Q: What does r2SCAN meta-GGA give for ADP (monoammonium phosphate) [I-42d, No. 122]?
A: The field gradient Vzz (O) is 9.16 ×10²¹ V/m², the field gradient's asymmetry (O) is 0.56, the quadrupole coupling size (O) is 5.67 MHz and the highest NQR line (O) is 1.61 MHz.

Q: What does r2SCAN meta-GGA give for Ag6 Bi1 In1 [P-6m2, No. 187]?
A: The unscreened plasma energy of free electrons is 5.61 eV, the least unscreened plasma energy over polarisations is 5.48 eV, the lowest plasmon is 9.79 eV, the plasmonic quality −ε1/ε2 at 633 nm is 1.2, the sunlight absorbed by an opaque piece is 26 % and the daylight through a 10 nm film is 27 %.